Computed values

| crystal | system | theory | remark | mean ICOHP per Br-Zr bond, added Br with 2 Zr neighbors [eV] | mean Br-Zr bond order (ICOBI) for added Br bonded to 2 Zr |
|---|---|---|---|---|---|
| ZrN(100) + 9.5 Br/nm² (adsorbed on the bare surface) | A = 0.84 nm² per surface cell | r²SCAN+rVV10 | from a provisional projection | -3.05 | 0.58 |